crystal, space group, system, theory, remark, result
Pt2Al3, "P-3m1, No. 164", V_Pt–V_Al complex, r²SCAN, this method missed its lab check on diffusion in compounds, effective defect formation energy in the stoichiometric compound at 300 °C 2.83 eV
"NH3 adsorbed on fluorinated bixbyite Y2O3(111), with 9.3 F per nm²", -, "coverage 0.52 per nm², intact", r2SCAN+rVV10, one of several forms of this termination, adsorbate net charge from Bader analysis 0.07 e; ΔE_vac on adsorption -0.42 eV
O-vacancy defect in low-density a-InGaZnO4 (5.53 g cm⁻³), -, "168-atom supercell, sample 2", DD-PBE0 + transition-state theory with r2SCAN prefactors, a learned potential made the glass; not checked against measurements, "activation energy of diffusion for the defect in the +2 charge state, 100–400 °C 1.59 eV; common logarithm of the pre-exponential diffusion constant D₀ in cm² s⁻¹, charge state +2, 100 to 400 °C -1.4"
amorphous indium gallium zinc oxide with an atomic ratio of In:Ga:Zn = 3:2:1, -, "O atom (bonded to 2 Ga and 1 Zn at 1.79 to 1.95 Å), quenched sample no. 1, free of defects", LAK on r2SCAN geometries, such values missed their lab check; a learned potential made the glass, electric quadrupole coupling constant C_Q of the O-17 nucleus 3.79 MHz
β-Si3N4, -, "B–C defect pair (BSi–CN), most stable geometry for each charge state", HSE06, not checked against measurements, "ε(+1/0) − E_v 1.14 eV; shift per unit pressure of the (+1/0) defect level measured from the valence band edge, E_T − E_V -21 meV/GPa; pressure coefficient of the (+1/0) transition level relative to the conduction band, as depth below the CBM 35 meV/GPa"
"Ge(111), with one Cl on each top Ge atom", -, "etch step (*Ge)3GeCl + HF(g) → (*Ge)2GeClF + *GeH (HF breaking the Ge-Ge back bond), 1.25 nm² cell", RPBE//r2SCAN+rVV10, r2SCAN+rVV10 missed its lab check on barriers, barrier height ΔE‡ above the adsorbed pre-reaction complex 2.78 eV; saddle-point energy relative to the separated-reactant asymptote 2.81 eV; activation energy of the reverse reaction 1.31 eV
S at the Σ13 (510)[001] symmetric tilt grain boundary in fcc Cu, -, "substituting for Cu, 3.07 solute atoms per nm²", r2SCAN + Landauer transport, this method missed its lab check on pure metals' clean boundaries; may not be converged, solute-induced increase in specific grain boundary resistance 0.34 fΩ m²; area-specific resistance 0.453 fΩ m²; average probability of electron reflection 33.8 %; ballistic Landauer conductance per unit area 0.7474 ×10¹⁵ S/m²
a 5-atom Ir cluster on α-cristobalite SiO2(101) with 4.9 single silanols per nm², -, lowest flat-lying form, r2SCAN+rVV10, may include a change of the surface itself; the program warned about an electronic state; the flat form isn't level, shortest intracluster Ir–Ir distance 2.24 Å; shortest distance to a surface O atom 2.16 Å; sum of the Bader charges of the cluster atoms 0.03 e; cluster net spin magnetic moment from Hirshfeld analysis 1.0 Bohr magnetons; energy to detach the cluster from the support with its shape held frozen (positive if bound) 2.54 eV
short-circuited capacitor of tetragonal P4mm PbZr0.5Ti0.5O3(001) with O-terminated RuO2(101) electrodes, -, "11 cation planes thick, ending in PbO, ordered alloy, rutile RuO2 strained to fit the film, single domain", RPBE on r2SCAN+rVV10 geometries, the same calculation in HSE06 missed its lab check; the electrode is strained by up to 5.5%; an interface reacted, electron barrier height for polarization directed away from the interface 1.64 eV; Φ_n (P pointing toward the interface) 0.87 eV; hole SBH at the interface on the tail side of the polarization vector 0.86 eV; hole barrier height for polarization directed toward the interface 1.63 eV
gas-phase reaction SbCl2(OEt) → SbCl2 + OEt, -, -, a collision-limit estimate on ωB97M-V//PBE0-D3(BJ), not checked against measurements, upper bound on log10(k∞/s⁻¹) at 200 °C -13.3; upper bound on log10(k∞/s⁻¹) at 300 °C -7.5; upper bound on log10(k∞/s⁻¹) at 400 °C -3.5
gaseous ZnCp, -, name: (cyclopentadienyl)zinc, PBE0-D3(BJ)//ωB97X-D3(BJ), not checked against measurements, ionisation energy (vertical) 7.90 eV; adiabatic ionization energy 7.55 eV; vertical electron affinity 1.13 eV; adiabatic electron affinity E_ea 1.78 eV; E(neutral) − E(anion) at the anion's equilibrium geometry 2.61 eV
reaction NiCp2* → Ni(Cp)* + (Cp)* on Ni-terminated δ-Ni2Si(100) (axes b < a < c), -, -, rev-vdW-DF2, this method missed its lab check; DFT didn't follow the whole path; the saddle is mainly another motion than the bond's breaking, E_a from the adsorbed reactant 0.64 eV; saddle-point energy with respect to the gaseous reactant -1.10 eV
"O-deficient, N-doped monoclinic ZrO2 (P21/c), 3.12% of anion sites holding N and 1.56% of O sites empty for charge neutrality", -, "supercell of Zr32O61N2, σ_ij = 0 for all components", r2SCAN+rVV10, -, "mean Zr charge state from Bader partitioning, positive for electron loss 2.67 e; mean N charge state from Bader partitioning, positive for electron loss -1.71 e; mean O charge state from Bader partitioning, positive for electron loss -1.34 e"
monoclinic HfO2, -, "Cu in an interstitial position (Cu_{i}), total spin moment of 1 μB in the 0 charge state and 0 μB in the -1 charge state", r²SCAN, one charge is never the lowest (negative U); the host also self-traps holes; such energies were too low in their lab check, vertical emission energy for radiative hole capture at charge state -1 2.93 eV
KCu4As2, "R-3m, No. 166", DFT-r2SCAN optimised crystal structure, LAK, -, "resistivity–mean free path product for transport along a, constant-λ approximation 14.2 ×10⁻¹⁶ Ω m²; ρλ along the c axis at constant λ 2130 ×10⁻¹⁶ Ω m²; resistivity × mean free path (constant MFP, based on direction-averaged conductivity) 21.3 ×10⁻¹⁶ Ω m²"
an adlayer of MoCp on Si-terminated Mo3Si(110), -, 2.03 nm² cell, rev-vdW-DF2, not checked against measurements; lies above a mixture of thinner and denser layers in rev-vdW-DF2, "average formation energy per adsorbate at a coverage of 2.5 nm⁻², relative to bulk Mo and gas-phase CH4 and H2 4.53 eV"
a-Al2O3 slab with 7.2 surface OH per nm², -, "reaction Ru(tmm)(CO)3 → Ru(tmm)(CO)2* + CO (Ru(tmm)(CO)3 = tricarbonyl(trimethylenemethane)ruthenium) at a full inhibitor layer of (dimethylamino)trimethylsilane (bound by SiMe3(NMe2) + H* → SiC3H9* + C2H7N; 2.7 per nm²), less one molecule per cell,, A = 1.11 nm², P = 10 Pa", transition-state theory on rev-vdW-DF2//r2SCAN+rVV10, not checked against measurements; one patch of a glass that a learned potential made; the slab has a lower form; with estimated vibrations, "log10(net TOF / s⁻¹) at 150 °C, without competing reactions -15.7; log10(net TOF / s⁻¹) at 250 °C, without competing reactions -12.8; log10(net TOF / s⁻¹) at 350 °C, without competing reactions -10.8"
TaAs, I41md, "free-standing 0.95 nm diameter [110] nanowire, 20 atoms per repeat, as Ta10As10, 300 K, current along the wire", PBEsol on rescaled r2SCAN geometries, "not checked against measurements; partly reconstructed from the ideal cut; gapped, so only thermal carriers conduct and the value is very unsure", "ballistic conductance G_b 1.12 G₀; Sharvin conductance per unit area 0.123 ×10¹⁵ S/m²; ballistic conductance per area normalized to the bulk value 2.81; bulk-normalized conductivity (CRTA, same τ as bulk) 0.912"
B-Ta2O5, "C2/c, No. 15", Cu-for-Ta substitution (CuTa), DD-RSH-CAM, -, "d_min(Cu–O), q = +4 1.89 Å; displacement of Cu from the lattice site in charge state +4 0.45 Å; d_min(Cu–O), q = +3 1.89 Å; displacement of Cu from the lattice site in charge state +3 0.46 Å; d_min(Cu–O), q = +2 1.90 Å; displacement of Cu from the lattice site in charge state +2 0.52 Å"
gas-phase fragmentation of the CFCl2Br⁻ anion to Br⁻ and neutral CFCl2, -, -, ωB97M-V//ωB97X-D3(BJ), not checked against measurements, energy of dissociation at 0 K 0.46 eV
gas-phase electron-impact dissociative ionization e + SiF(NCO) → Si(NCO)⁺ + F + 2e, -, -, PBE0-D3(BJ)//ωB97X-D3(BJ), not checked against measurements, thermochemical onset at 0 K 13.17 eV
Mo(110) surface covered by half a monolayer of oxygen on triply coordinated sites in a (2×1) pattern, -, "reaction SiMe3(NMe2) → SiMe3* + NMe2* (SiMe3(NMe2) = (dimethylamino)trimethylsilane), 1.12 nm² periodic slab model", optB88-vdW//r2SCAN+rVV10, r2SCAN+rVV10 missed its lab check on barriers, barrier height measured from the adsorbed state 0.59 eV; ΔE‡ relative to the separated reactants -0.31 eV
"missing O atom with F added, near the boundary of amorphous Al2O3 on amorphous InGaZnO4", -, 2.0 Å into the a-Al2O3 from interface 1, HSE06, one site in one model; not checked against measurements, "energy released on binding a free F atom, with the defect in charge state +1 both before and after 6.81 eV"
R-type (parallel) bilayer InSe with the stacking sequence AbbA BccB, -, "anions in capital letters, lowest plane first, field D/ε0 applied along the stacking axis, positive bottom to top, atoms not allowed to move, steps give the vacuum over the slab relative to that under it, omitting the drop the field alone would produce", r2SCAN+rVV10, not checked against measurements, electrostatic potential step Δφ at 2 V/nm 2873.2 mV